CdMg2Cu2 [No. 139] was studied in DFT (PBEsol), where its lowest optical phonon at the zone centre (negative if imaginary) equals 54.89 cm⁻¹.
V3Re2WP6 [No. 162] was studied in r²SCAN+SOC, where its volume equals 13.6 Å³/atom.
Within PET-OMAD-S (machine-learned potential), Al2CO [No. 122] (-2% [100] uniaxial strain) is found to have a mean lattice thermal conductivity at 300 K of 40.87 W/(m K), a lattice thermal conductivity across the c axis at 300 K of 39.37 W/(m K), a lattice thermal conductivity along the c axis at 300 K of 43.87 W/(m K) and a mean lattice thermal conductivity at 300 K with a single isotope of each element of 40.94 W/(m K).
Within DFT (r2SCAN), Ge3Sn2C3 [Fmm2] (remark: doubtful: the gap is so narrow that the bands may be crossed or inverted) is found to have a theoretical smallest direct gap of 0.076 eV.
CaGa2Si2 [No. 164] was studied in DFT (r2SCAN), where its formation energy equals -0.27 eV/atom.
InPbI2Br [No. 8] (at the lattice parameters of InSnI2Br) was studied in DFT (r2SCAN) (remark: without LO-TO splitting), where its highest zone-center phonon frequency equals 133 cm-1.
WTa2VC3 [No. 160] was studied in DFT (PBEsol), where its theoretical band gap equals 0.00 eV.
Within PET-MAD-S 1.6 (machine-learned potential), NaLiRaSnSe4 [No. 82] is found to have a formation energy of -1.30 eV/atom.
ScBi2SbS6 [No. 1] (-1.2% [001] uniaxial strain) was studied in DFT (PBEsol) (remark: without LO-TO splitting), where its highest zone-center phonon frequency equals 331 cm-1.
SrPt2Cd3 [No. 191] was studied in BEEF-vdW, where its elastic constant C33 equals 139.2 GPa, its elastic constant C44 equals 32.21 GPa, its Poisson's ratio (Hill average) equals 0.324, its longitudinal speed of sound in a polycrystal equals 3.253 km/s, its transverse speed of sound in a polycrystal equals 1.658 km/s and its elastic Debye temperature equals 193.3 K.
RhNi2Mg3 [P4/mmm] was studied in DFT (PBEsol), where its elastic constant C33 equals 161.1 GPa, its elastic constant C44 equals 74.54 GPa and its Poisson's ratio (Hill average) equals 0.299.
Measurements on CrSi2 (P6222) find a band gap of 0.3 eV (approximate value). Within LAK, C40 CrSi2 [No. 180] is found to have a theoretical band gap of 0.74 eV.
Within hybrid DFT (HSE06), RhCuAl2 [No. 225] (remark: without LO-TO splitting) is found to have a highest zone-center phonon frequency of 309 cm-1.
PbSb2O6-type CaSb2O6 [No. 162] (-1.5% (0001) biaxial strain) was studied in DFT (PBEsol), where its energy relative to the unstrained cell equals 5.880 meV/atom and its mean in-plane stress, positive in tension equals -4.660 GPa.
SnCuGe [No. 216] was studied in DFT (PBEsol), where its bulk modulus equals 83 GPa.
IrNiIn4 [No. 123] (at the lattice parameters of IrNiSn4) was studied in hybrid DFT (HSE06), where its theoretical band gap equals 0.00 eV.